Task: estimate the HSE06 result for an O vacancy with one H 2.7 Å away (charge 0; as H on metal; the missing O was bonded to 2 In and 2 Zn; the metals nearest to the vacant site are In at 2.0 Å, Zn at 2.0 Å, In at 2.2 Å, Zn at 2.7 Å and Ga at 3.6 Å) in a-InGaZnO (In:Ga:Zn = 5:1:6) (remark: not checked against measurements; a learned potential made the glass).
Answer: energy relative to the mean of the two neighbouring charge states (positive if this form is never stable) 0.83 eV

Q: What does HSE06 give for an O vacancy holding one H (charge 0; as H on metal; the missing O was bonded to 2 In, 1 Ga and 1 Zn; nearest metals Zn at 2.1 Å, In at 2.2 Å, In at 2.2 Å, Ga at 2.2 Å and Zn at 3.4 Å) in amorphous In-Ga-Zn oxide (In:Ga:Zn = 2:1:3) (remark: not checked against measurements; a learned potential made the glass)?
A: The energy relative to the mean of the two neighbouring charge states (positive if this form is never stable) is 2.29 eV.

Q: What does HSE06 give for an O vacancy with one H 2.6 Å away (charge 0; as H on metal; the missing O was bonded to 4 In; the metals nearest to the vacant site are In at 2.1 Å, In at 2.2 Å, In at 2.6 Å, In at 2.7 Å and Ga at 3.6 Å) in underdense amorphous InGaZnO4 of density 5.53 g/cm³ (remark: not checked against measurements; a learned potential made the glass)?
A: The energy relative to the mean of the two neighbouring charge states (positive if this form is never stable) is 1.04 eV.

Q: What does HSE06 give for an O vacancy (charge +1; the missing O was bonded to 1 Ga and 3 Zn; nearest metals Zn at 1.4 Å, Ga at 1.6 Å, Ga at 3.2 Å, Zn at 3.2 Å and Ga at 3.6 Å) in a-InGaZnO (In:Ga:Zn = 1:3:2) (remark: not checked against measurements; a learned potential made the glass)?
A: The energy relative to the mean of the two neighbouring charge states (positive if this form is never stable) is 1.10 eV.